Simulation summary

Al5Se8, (001) film, about 10 Å thick / DFT-HSE06 / calculated E$_{gap}$: 0.00 eV
IrCo$_2$NiAl$_4$ (space group R-3m) / DFT-r2SCAN / N(E) within ~0.4 eV of E$_F$: 0.241 states/eV per atom / degree of spin polarisation around E$_F$: 26.73 % / highest spin moment of any atom: 0.886 μB
Sc$_3$Zr$_5$N$_8$ (space group R-3m), As$_\text{N}$ (next to 3 Sc and 3 Zr), on 1 of 16 sublattice sites / DFT-HSE06 / substitution energy: 4.48 eV
Nb14ZnSn (space group P4/mmm), neutral Nb vacancy (site 1 of 5), 32-atom cell / DFT-r2SCAN / average nearest-neighbor outward relaxation at the defect site: -0.111 angstrom / max. displacement of host atoms: 0.157 angstrom
Sc2FeAl4Si2 (space group I4/mmm), neutral Ar interstitial, 36-atom cell / r²SCAN+rVV10 / N(E) within ~0.4 eV of E$_F$: 0.383 states/eV per atom
ZrTa$_2$ (space group Fd-3m), Ta$_\text{Zr}^{0}$, Zr-rich limit, 24-atom supercell / DFT-PBEsol / ΔE$_f$: 0.12 eV
Hf$_2$Nb$_3$C$_2$N$_3$(100) surface (space group C2/m), slab thickness = 4.6 Å / DFT-r2SCAN / workfunction: 4.69 eV
cadmium orthostannate(010) surface (space group C2/m), slab thickness = 8.2 Å / DFT-PBEsol / valence band maximum below the vacuum level: 5.90 eV
Hf$_5$In (space group P4/mmm), He$_\text{i}^{0}$, In-rich limit, 24-atom supercell / DFT-PBEsol / ΔE$_f$: 2.38 eV
NbRu$_2$Al(110) surface (space group P4/mmm), slab thickness = 6.5 Å / DFT-r2SCAN / surface energy γ: 2.49 J/m2
CoAl$_6$Si$_2$ (space group P-62m) / PET-OMat-S (machine-learned potential) / bulk modulus K: 90 GPa
AlB2-type VB2 (space group P6/mmm), Mo substituting for V, 1 in 8 / DFT-HSE06 / substitution energy: 1.63 eV